Within r2SCAN, an O atom (bonded to 1 In, 1 Ga and 2 Zn; to 1 In, 1 Ga and 1 Zn without the defect; 3.92 Å from the defect) at an O vacancy (charge 0; the missing O was bonded to 3 In and 1 Ga; nearest metals In at 2.2 Å, Ga at 2.2 Å, In at 2.4 Å, In at 2.8 Å and In at 3.0 Å) in low-density amorphous InGaZnO4 (5.53 g/cm³) (remark: such values missed their lab check; a learned potential made the glass) is found to have a ¹⁷O NMR quadrupolar coupling parameter C_Q of 4.91 MHz and an EFG asymmetry parameter η of 0.43.
Within LAK on r²SCAN geometries, an O atom (bonded to 2 In and 2 Zn; 3.79 Å from the defect) at interstitial H (charge +1; as a hydroxyl; nearest metals Ga at 2.3 Å, Zn at 2.4 Å, Ga at 2.5 Å, Ga at 2.9 Å and In at 3.3 Å) in amorphous 2:1:2 indium-gallium-zinc oxide (remark: such values missed their lab check; a learned potential made the glass; includes a lasting rearrangement of the glass) is found to have a ¹⁷O NMR quadrupolar coupling parameter C_Q of -2.10 MHz.
Within HSE06 on r²SCAN geometries, an O atom (bonded to 2 Ga and 2 Zn; 2.82 Å from the defect) at an O vacancy (charge +2; the missing O was bonded to 1 In and 2 Ga; nearest metals In at 2.0 Å, Ga at 2.6 Å, Ga at 2.7 Å, Zn at 3.1 Å and Zn at 3.3 Å) in amorphous 2:1:1 indium-gallium-zinc oxide (remark: such values missed their lab check; a learned potential made the glass; the sign means little, as η is near 1) is found to have a ¹⁷O NMR quadrupolar coupling parameter C_Q of 3.28 MHz.
Within r²SCAN with semicore states, an O atom (bonded to 1 Ga and 3 Zn at 1.87 to 2.03 Å) in amorphous In-Ga-Zn oxide (In:Ga:Zn = 1:3:6) (defect-free, quenched sample 4) (remark: such values missed their lab check; a learned potential made the glass) is found to have a ¹⁷O NMR quadrupolar coupling parameter C_Q of -1.31 MHz.
Within LAK on r²SCAN geometries, an O atom (bonded to 3 In at 2.04 to 2.06 Å) in In2O3 (amorphous) (defect-free, melt-quenched sample 3) (remark: such values missed their lab check; a learned potential made the glass) is found to have a ¹⁷O NMR quadrupolar coupling parameter C_Q of 4.43 MHz.
Within LAK on r²SCAN geometries, an O atom (bonded to 2 In and 1 Zn; 3.78 Å from the defect) at interstitial H (charge +1; as a hydroxyl; nearest metals Zn at 2.3 Å, Zn at 2.4 Å, Zn at 2.5 Å, Zn at 2.6 Å and In at 2.7 Å) in amorphous 1:1:4 indium-gallium-zinc oxide (remark: such values missed their lab check; a learned potential made the glass) is found to have a ¹⁷O NMR quadrupolar coupling parameter C_Q of 4.91 MHz.
Within r2SCAN, an O atom (neighbours In at 2.15 Å (which has 5 O), In at 2.16 Å (5 O), In at 2.30 Å (6 O), In at 2.33 Å (6 O); 1.95 Å from the defect) at an O vacancy (charge +2; the missing O was bonded to 4 In; nearest metals In at 2.0 Å, In at 2.2 Å, In at 2.3 Å, In at 3.0 Å and Ga at 3.2 Å) in amorphous In-Ga-O with In:Ga = 3:1 (remark: such values missed their lab check; a learned potential made the glass) is found to have a ¹⁷O NMR quadrupolar coupling parameter C_Q of -2.82 MHz and an EFG asymmetry parameter η of 0.63.
Within LAK on r²SCAN geometries, an O atom (bonded to 3 In and 1 Ga at 2.01 to 2.36 Å) in amorphous 4:2:3 indium-gallium-zinc oxide (defect-free, melt-quenched sample 4) (remark: such values missed their lab check; a learned potential made the glass) is found to have a ¹⁷O NMR quadrupolar coupling parameter C_Q of 2.95 MHz.